Crystal	Space group	Method	Shear modulus of elasticity [GPa]	Young's modulus (Y) [GPa]	Lateral contraction ratio ν	Crystallographic density Dx [g/cc]	Bulk modulus [GPa]	Universal elastic anisotropy (AU)
Sr2Mg2Pd	C2/c	DFT-r2SCAN	12.1	31.8	0.32	3.64	28.9	0.90
Ir7Si	Fm-3m, no. 225	DFT-r2SCAN	208	521	0.25	20.4	353	0.21
Mg2Ga8Al	P4/mmm, no. 123	DFT-r2SCAN	15.8	43.4	0.38	5.26	59.4	0.95
Zr5Si2Sb	I4/mcm, no. 140	DFT-r2SCAN	75.0	188	0.25	6.51	126	0.23